We ran SOGGA11 on TaMoS3Se [Cm, #8] and found that its density of states within about 0.4 eV of the Fermi energy is 0.368 states/eV per atom.
We ran AM05 on Bi incorporated on the Sc sublattice (8-fold site) in scandium silicide Sc5Si3 [P63/mcm, #193] (x_Bi = 10%) and found that its density of states within about 0.4 eV of the Fermi energy is 0.723 states/eV per atom.
We ran GGA-PBEsol on Au incorporated on the Ge sublattice in CuAl2-type FeGe2 (1 out of 16) and found that its density of states within about 0.4 eV of the Fermi energy is 0.545 states/eV per atom, its spin polarization ratio near the Fermi energy is -26.05 % and its highest spin moment of any atom is 1.320 μB.
When a neutral Te-on-Pt antisite defect in PtPd2Te3Se3 [P3m1, #156] (36 atoms/cell) is calculated with r²SCAN, the density of states within about 0.4 eV of the Fermi energy is 0.386 states/eV per atom.
When Sr incorporated on the Ca sublattice in intermetallic Ca2Pd3Zn [R-3m, #166] (1 out of 8) is calculated with BLYP, the density of states within about 0.4 eV of the Fermi energy is 0.345 states/eV per atom.
When W substituting for Sc (next to 3 C) in Sc3GaCN [P-3m1] (1 in 18) is calculated with GGA-PBEsol, the density of states within about 0.4 eV of the Fermi energy is 0.460 states/eV per atom.
When intermetallic MgWPd6 [P4/mmm, #123] is calculated with r²SCAN, the density of states within about 0.4 eV of the Fermi energy is 0.399 states/eV per atom.
When Te incorporated on the Se sublattice (site 4 of 5) in Mo3VS3Se5 [P3m1, #156] (1 out of 15) is calculated with rVV10, the density of states within about 0.4 eV of the Fermi energy is 0.263 states/eV per atom, the spin polarization ratio near the Fermi energy is -21.94 %, the total spin magnetic moment of the cell is 2.365 μB and the highest spin moment of any atom is 0.749 μB.
When Pb2RuBiO6 [P21/c] is calculated with vdW-DF2 (remark: not the ground state), the density of states within about 0.4 eV of the Fermi energy is 0.248 states/eV per atom, the spin polarization ratio near the Fermi energy is 16.84 % and the highest spin moment of any atom is 1.855 μB.
When Cl incorporated on the C sublattice (4-fold site) in Al8C3N4 [R-3m, #166] (1 out of 12) is calculated with r²SCAN, the density of states within about 0.4 eV of the Fermi energy is 0.090 states/eV per atom.
When Cl incorporated on the C sublattice in zirconium carbide Zr2C [C2/m, #12] (1 out of 12) is calculated with HSEsol, the density of states within about 0.4 eV of the Fermi energy is 0.501 states/eV per atom.
When a neutral Si vacancy (site 4 of 4) in ruthenium cobalt silicide RuCo7Si8 [R3, #146] (32 atoms/cell) is calculated with r²SCAN, the density of states within about 0.4 eV of the Fermi energy is 0.344 states/eV per atom, the spin polarization ratio near the Fermi energy is -27.93 %, the total spin magnetic moment of the cell is 7.893 μB and the highest spin moment of any atom is 0.936 μB.
When a neutral Nb vacancy in niobium molybdenum nitride NbMoN2 [P-6m2, #187] (36 atoms/cell) is calculated with optB88-vdW, the density of states within about 0.4 eV of the Fermi energy is 0.369 states/eV per atom.
We ran HSEsol on a neutral B interstitial in NbRh2Cu [P4/mmm] (32-atom cell) and found that its density of states within about 0.4 eV of the Fermi energy is 0.430 states/eV per atom.
We ran WC on a neutral Ta vacancy in barium scandium tantalum oxide Ba3ScTa2O9 [P-3m1, #164] (30 atoms/cell) and found that its density of states within about 0.4 eV of the Fermi energy is 0.636 states/eV per atom.
We ran GGA-PBEsol on intermetallic TiCo2Al2 [I4/mmm, #139] and found that its density of states within about 0.4 eV of the Fermi energy is 0.932 states/eV per atom, its spin polarization ratio near the Fermi energy is -28.78 % and its highest spin moment of any atom is 1.314 μB.
We ran HSE on a neutral H interstitial in Mn6N [C2/m] (28-atom cell) and found that its density of states within about 0.4 eV of the Fermi energy is 0.729 states/eV per atom.
We ran HSE on Br substituting for B in Cr2B [I4/mcm] (1 in 8) and found that its density of states within about 0.4 eV of the Fermi energy is 0.455 states/eV per atom.
We ran BEEF-vdW on Ag incorporated on the Pt sublattice (next to 11 Pt and 1 Rh) in intermetallic RhPt8 [I4/mmm, #139] (1 out of 24) (remark: doubtful: the average over energy may be far from the value at the Fermi level itself, and can even change the other way) and found that its density of states within about 0.4 eV of the Fermi energy is 1.631 states/eV per atom.
When Ca incorporated on the Ir sublattice in iridium germanide IrGe4 [P3121, #152] (1 out of 6) is calculated with r²SCAN, the density of states within about 0.4 eV of the Fermi energy is 0.287 states/eV per atom.
We ran r²SCAN on As incorporated on the Al sublattice (site 2 of 3) in intermetallic WAl5 [P6322, #182] (1 out of 40) and found that its density of states within about 0.4 eV of the Fermi energy is 0.215 states/eV per atom.
When Al incorporated on the Si sublattice (site 4 of 7) in Si7C3 [Cm, #8] (1 out of 21) is calculated with GGA-PBEsol, the density of states within about 0.4 eV of the Fermi energy is 0.128 states/eV per atom.
When the calcium iridium platinum silicide Ca2Ir3PtSi4 [C222, #21] is calculated with r²SCAN, the density of states within about 0.4 eV of the Fermi energy is 0.441 states/eV per atom.
When Br substituting for S in Ti2InS [R-3m] (14.3% Br) is calculated with r2SCAN+SOC, the density of states within about 0.4 eV of the Fermi energy is 0.831 states/eV per atom.